First-principles data

Calculations on Ca2 O6 Ti1 Zr1 in Pmm2, #25 with PBEsol+U (remark: doubtful: it relaxed to a cell whose proportions differ from the given one's by over 8%) yield an electron effective mass of 0.80 electron masses.
With DFT (PBEsol), we obtain for Al5 As3 P2 in R3m, #160 an electron effective mass of 0.31 electron masses.
Calculations on cubic perovskite YAlO3 in Pm-3m, #221 with DFT (PBE) yield an electron effective mass of 0.45 electron masses.
Calculations on Cl4 Cu1 Ga1 in P2/m, #10 with DFT (LDA) yield an electron effective mass of 0.65 electron masses.
With DFT (r2SCAN), we obtain for Ga1 In3 S6 in R3, #146 an electron effective mass of 0.10 electron masses.
With DFT (r2SCAN), we obtain for Al1 Ga1 In4 P6 in Cm, #8 (under uniaxial strain of -3% in the [100] direction) an electron effective mass of 0.16 electron masses.
With DFT (PBEsol), we obtain for O9 Sn2 Sr3 Zr1 in Cmmm, #65 (-1% (010) biaxial strain) an electron effective mass of 0.32 electron masses.
Calculations on K4 S4 Sn1 in P-43m, #215 (+0.75% (001) biaxial strain) with PBEsol+D3(BJ) yield an electron effective mass of 0.44 electron masses.
Calculations on Ge1 O8 Sn7 in Cm, #8 with rev-vdW-DF2 yield an electron effective mass of 0.33 electron masses.
Calculations on Li2 Nb1 O6 Ta1 in R3, #146 with DFT (PBE) (remark: doubtful) yield an electron effective mass of 1.41 electron masses.
Calculations on Cl4 Zr1 in P2/c, #13 ([010], [001] shear strain component = +0.75%) with DFT (LDA) yield an electron effective mass of 2.15 electron masses.
Calculations on Cd1 Ge1 Mg1 O6 Sn1 in R3, #146 with DFT (PBEsol) yield an electron effective mass of 0.23 electron masses.
With PW91, we obtain for Ge1 Pb1 S1 Se1 in Pmc21, #26 (-1.5% (010) biaxial strain) an electron effective mass of 0.23 electron masses.
Calculations on Ca1 Mo1 O6 Sn1 in P312, #149 with DFT (PBE) yield an electron effective mass of 0.80 electron masses.
With DFT (PBEsol), we obtain for cubic perovskite BaTiO3 (+2% (001) biaxial strain) an electron effective mass of 0.59 electron masses. Experimentally, unstrained BaTiO3 (P4mm) has an electron mass of 6.5 m_e.
Calculations on Nb1 O4 Sc1 in P-4m2, #115 with DFT (r2SCAN) (remark: doubtful) yield an electron effective mass of 0.67 electron masses.
Calculations on CdPbTe2 in R3m with LAK yield an electron effective mass of 0.45 electron masses.
Calculations on In1 N6 Sc5 in P-6m2, #187 with TPSS yield an electron effective mass of 0.59 electron masses.
With DFT (PBEsol), we obtain for Ge3 Li1 P3 in Pmc21, #26 an electron effective mass of 0.38 electron masses.
Calculations on Al2 Li1 Na1 O4 in Pc, #7 (+1% (100) biaxial strain) with DFT (PBE) yield an electron effective mass of 0.45 electron masses.
With GLLB-SC, we obtain for a 2D sheet of Bi1 Ge1 In1 Te4 (-0.5% in-plane biaxial strain) an electron effective mass of 0.27 electron masses.
With DFT (PBEsol), we obtain for O6 Pb1 Sn2 Sr1 in P4/mmm, #123 an electron effective mass of 0.23 electron masses.
Calculations on GeSn2N4 in Pm (at 6 GPa) with DFT (PBEsol) yield an electron effective mass of 0.16 electron masses.
Calculations on AgHgSbS3 in Cc (on the lattice of AgHgAsS3) with mBJ yield an electron effective mass of 0.65 electron masses.
With DFT (LDA), we obtain for O6 Sn1 Sr2 Ti1 in P4/mmm, #123 ([001], [100] shear strain component = +2.25%) (remark: doubtful) an electron effective mass of 1.62 electron masses.
Calculations on Cd1 Mg2 O5 Zn2 in R3m, #160 (+2.25% (10-10) biaxial strain) with DFT (LDA) yield an electron effective mass of 0.17 electron masses.
With DFT (PBEsol), we obtain for BaGa2ZrO6 in P4/mmm (on the lattice of BaAl2ZrO6) an electron effective mass of 0.56 electron masses.
With DFT (PBEsol), we obtain for CdZn2Te3 in P63mc an electron effective mass of 0.07 electron masses.
With PBE+D3(BJ), we obtain for Zn5SSe2Te2 in R3m (+2.4% uniaxial strain along [11-20]) (remark: doubtful: the gap is so narrow that the bands may be inverted) an electron effective mass of 0.08 electron masses.
Calculations on Al1 N3 Sc1 Y1 in P3m1, #156 with DFT (LDA) (remark: doubtful: the gap is so narrow that the bands may be inverted) yield an electron effective mass of 0.28 electron masses.
Calculations on In2TeSe in Cm with PBE+D3(BJ) (remark: doubtful) yield an electron effective mass of 0.13 electron masses.
With LAK, we obtain for orthorhombic SnSe in Pnma, #62 (under uniaxial strain of +0.5% in the [100] direction) (remark: doubtful: the k-points may have missed a band edge, or a crossing of bands) an electron effective mass of 0.22 electron masses.